Computed values

According to PBEsol, the (10-10) surface of MnSb (P63/mmc) (10.3 Å film) has a magnetic moment of 1.60 Bohr magnetons per atom.